1. ZnCoTeO$_{6}$ [P-31c, No. 163]: r2SCAN+U u$_{rms}$ of Zn along c at 298 K 0.082 Å, rms thermal displacement of Zn atoms normal to the c axis at 298 K 0.083 Å, u$_{rms}$ of Co along c at 298 K 0.064 Å, rms thermal displacement of Co atoms normal to the c axis at 298 K 0.056 Å, u$_{rms}$ of Te along c at 298 K 0.064 Å, rms thermal displacement of Te atoms normal to the c axis at 298 K 0.054 Å
2. BaFe$_{2}$O$_{4}$ [Cmc2$_{1}$, No. 36], at 600 K: r2SCAN+U 50% thermal conductivity accumulation frequency 41 1/cm, 90% thermal conductivity accumulation frequency 162 1/cm
3. OsLa₆NaI₁₂ [R-3]: r2SCAN+rVV10 (remark: without LO-TO splitting) maximum zone-center phonon frequency (no LO-TO splitting) 156 1/cm
4. Y2Pt2In [P4/mbm]: DFT-r2SCAN critical temperature for superconductivity with Coulomb parameter μ* = 0.10 1.8 K, critical temperature for superconductivity with Coulomb parameter μ* = 0.16 0.66 K
5. Ra$_{2}$H$_{2}$Te [I4/mmm, No. 139], at 300 K: r2SCAN+rVV10 50% thermal conductivity accumulation frequency 43 1/cm, 90% thermal conductivity accumulation frequency 76 1/cm
6. TmPdSn [P-62m, No. 189]: DFT-r2SCAN u$_{rms}$ of Tm along c at 298 K 0.085 Å, rms thermal displacement of Tm atoms normal to the c axis at 298 K 0.085 Å, u$_{rms}$ of Pd along c at 298 K 0.102 Å, rms thermal displacement of Pd atoms normal to the c axis at 298 K 0.082 Å, u$_{rms}$ of Sn along c at 298 K 0.082 Å, rms thermal displacement of Sn atoms normal to the c axis at 298 K 0.077 Å
7. SrGa$_{2}$Te$_{4}$ [Cccm, No. 66]: r2SCAN + spin-orbit coupling (remark: The undoped crystal's own electrons and holes change the coefficient by 10 μV/K or more up to 10¹⁸ per cm³ at 600 K and up to 10¹⁹ at 900 K, and the second set's often at heavier doping and lower temperature too. Those values, of which some even have their sign reversed, hang on the gap, and on giving electrons and holes the same relaxation time. r2SCAN usually makes a gap too narrow. HSE06 gives these bands a gap of 0.85 eV) number density of carriers of each sign without doping at room temperature 3.4e+14 cm⁻³, number density of carriers of each sign without doping at 600 K 1.8e+17 cm⁻³, number density of carriers of each sign without doping at 900 K 2e+18 cm⁻³
8. Na$_{3}$PaSn$_{2}$S$_{6}$ [C2/m, No. 12]: DFT-r2SCAN mean vibrational wavenumber of the Na sublattice 136 1/cm, mean vibrational wavenumber of the Pa sublattice 112 1/cm, mean vibrational wavenumber of the Sn sublattice 79 1/cm, mean vibrational wavenumber of the S sublattice 189 1/cm
9. Ca$_{3}$BiP [Pnma, No. 62]: r2SCAN + spin-orbit coupling (remark: The undoped crystal's own electrons and holes change the coefficient by 10 μV/K or more up to 10¹⁸ per cm³ at 900 K, and the second set's often at heavier doping and lower temperature too. Those values hang on the gap, and on giving electrons and holes the same relaxation time. r2SCAN usually makes a gap too narrow. HSE06 gives these bands a gap of 1.12 eV) number density of carriers of each sign without doping at 600 K 7.9e+14 cm⁻³, number density of carriers of each sign without doping at 900 K 8.1e+16 cm⁻³
10. CdInAsS [R3m, No. 160]: r2SCAN+rVV10 and r2SCAN effective longitudinal optical phonon frequency 33 meV
11. delafossite CuInO2 [R-3m]: DFT-r2SCAN hole Fröhlich coupling constant 2.4, Fröhlich coupling constant α$_{e}$ 0.83
12. CrGeMoO$_{6}$ [P4$_{2}$nm, No. 102]: r2SCAN+U and HSE06 highest longitudinal piezoelectric constant e 0.34 C/m², largest longitudinal piezoelectric charge coefficient 1.2 pC/N, largest shear piezoelectric modulus d 2.6 pC/N, absolute hydrostatic piezoelectric constant d$_{h}$ 0.1 pC/N, piezoelectric voltage constant g$_{33}$ maximized over crystal orientation 8.2 mV m/N, highest thickness coupling coefficient k_t² 0.2 %